Mn6Te5S (R3), -0.8% uniaxial strain along [11-20] by PBEsol → V/N 20.2 Å3/atom
Co-Cu compound Co7Cu (#225) by BEEF-vdW → V/N 11.2 Å3/atom
EuCo4P3 (europium cobalt phosphide) (#123) by LDA+U → V/N 13.3 Å3/atom
RuGe (ruthenium germanide) (#62) by r2SCAN → V/N 14.7 Å3/atom